{"compound": "decomposition of surface-bound RuOF4 to surface-bound RuF4 and O on Ru(0001) with 13.8 coadsorbed Al atoms per nm²", "system": "1.02 nm² cell", "method": "harmonic transition-state theory on optB88-vdW//rev-vdW-DF2", "remark": "the same calculation in rev-vdW-DF2 missed its lab check on clean surfaces' barriers; no saddle, as the path falls straight to the products; may be too fast, as any rise to the separated fragments isn't counted; further bonds break past the saddle", "log10 of the fraction of gas-phase collisions with the surface that lead to reaction at 300 °C": 0.0}
{"compound": "Rh(acac)(CO)2* → Rh(CH3C(O)CHC(CH2)O)(CO)2* + H* on Rh(211) with an O precoverage of 7.9 per nm²", "system": "1.78 nm² cell, acac: acetylacetonate", "method": "harmonic transition-state theory on RPBE//rev-vdW-DF2", "remark": "the layer rearranges into a higher form than its reference, and a lower one may exist; may be too fast, as any rise to the separated fragments isn't counted", "log10(reaction probability per collision from the gas) at 300 °C, site blocking by the layer ignored": -24.2}
{"compound": "decomposition of surface-bound MoO2Cl2 to surface-bound MoO2Cl and Cl on Mo(321) with 16.2 coadsorbed B atoms per nm²", "system": "1.11 nm² cell", "method": "harmonic transition-state theory on RPBE//rev-vdW-DF2", "remark": "the barrier may be far too high, as the path may not begin at the reactant's lowest pose; the search may have missed a lower arrangement of the layer; may be too fast, as any rise to the separated fragments isn't counted", "log10 of the fraction of gas-phase collisions with the surface that lead to reaction at 300 °C": 0.0}
{"compound": "CH3CH2I* dissociation to CH3CHI* and H* on the Ir(111) surface at a Cp precoverage of 1.9 nm⁻²", "system": "1.61 nm² cell", "method": "harmonic transition-state theory on r2SCAN+rVV10//rev-vdW-DF2", "remark": "the same calculation in rev-vdW-DF2 missed its lab check on clean surfaces' barriers; the layer has a lower arrangement that the search missed; any barrier to entering the layer is left out; further bonds break past the saddle", "log10(reaction probability per collision from the gas) at 300 °C, site blocking by the layer ignored": -2.6}
{"compound": "HCl* → Cl* + H* elementary step on the (10-12) facet of NbSi2 (Si termination, 13.7 O/nm² precoverage)", "system": "1.53 nm² cell", "method": "harmonic transition-state theory on rev-vdW-DF2", "remark": "this method missed its lab check on clean surfaces' barriers; the layer has a lower arrangement that the search missed; the surface itself rearranges; counts from the reactant's rearranged layer; the top may be too high, as its layer is in a higher form than the reactant's; may include a further rebuilding of the surface; a lower path, on which other bonds change too, may exist; any barrier to entering the layer is left out; no saddle, as the path falls straight to the products", "log10(reaction probability per collision from the gas) at 300 °C, site blocking by the layer ignored": -1.4}
{"compound": "reaction SiH3CH3* → CH3* + SiH3* on Si-terminated CoSi2(111) precovered with 3.4 (EtCp) per nm²", "system": "1.49 nm² cell", "method": "harmonic transition-state theory on RPBE//rev-vdW-DF2", "remark": "the layer has a lower arrangement that the search missed; only an estimate, as no saddle converged", "log10(reaction probability per collision from the gas) at 300 °C, site blocking by the layer ignored": -38.5}
{"compound": "reaction AlH(CH3)2* → Al(CH3)2* + H* on Al-terminated γ-TiAl(110) precovered with 17.5 Al per nm²", "system": "1.37 nm² cell", "method": "harmonic transition-state theory on rev-vdW-DF2", "remark": "this method missed its lab check on clean surfaces' barriers", "log10 of the fraction of gas-phase collisions with the surface that lead to reaction at 300 °C": 0.0}